Q: What does r2SCAN ΔSCF on r2SCAN+rVV10 geometries give for a surface W atom (bonded to 10 W, and to C of the adsorbate; 0.1 Å above the adsorbate-free surface's top heavy atom) beside intact adsorbed pyridine on uncovered (110) face of tungsten (coverage 0.88 per nm²) (remark: its lab check passed, but had no case like this)?
A: The W 4f7/2 BE (vs. EF, one-point calibration to experiment) is 31.30 eV, the XPS chemical shift of W 4f7/2 from the substrate component is -0.09 eV, the initial-state contribution to the W 4f7/2 core-level shift relative to the substrate peak is 0.05 eV and the W 4f7/2 final-state shift vs. the substrate line is -0.14 eV.

Q: What does PBEsol ΔSCF on r2SCAN geometries give for a W atom (bonded to 14 W at 2.69 to 3.18 Å; 4.4 Å into the electrode from the electrode's outer plane) in a stack of metal-insulator-metal stack (monoclinic HfO2(010), W(110) electrodes, O excess of 5.6 atoms/nm²) (remark: atoms' shifts narrowly missed their lab check; one small model of the interface)?
A: The W 4f7/2 BE (vs. EF, calibrated to one measured line) is 31.14 eV, the XPS binding-energy shift of W 4f referenced to the average line in the electrode's interior is 0.00 eV, the initial-state contribution to the W 4f core-level shift relative to the mean line inside the electrode is 0.00 eV and the W 4f final-state shift (screening part only) relative to the electrode-interior mean is 0.00 eV.